| Compound | Symmetry | Case | Functional | Result |
|---|---|---|---|---|
| monoclinic InHBr | C2/m, #12 | (010) facet, 13.1-Å-thick slab | TM | ionization potential 5.38 eV |
| orthorhombic Al₃RuNb₈C₄ | Imm2, #44 | Nb-site Ta (site 3 of 4), x_Ta = 12.5% | HISS | density of states within about 0.4 eV of the Fermi level 0.273 states/eV per atom |
| HfZr4C5 | C2/m | Ta substituting for Zr (site 1 of 2), 1 in 12 | GGA-PBEsol | density of states within about 0.4 eV of the Fermi level 0.166 states/eV per atom |
| scandium iodide | - | Sc-site Y in a sheet, substituted fraction x = 1/8 | HSE | substitution energy -0.71 eV |